Calculations on NbAlB (Cmcm) with DFT-r2SCAN yield a nearest-neighbour spacing d(B–B) of 1.79 Å, a shortest Nb–B distance of 2.41 Å and a shortest Al–B distance of 2.49 Å.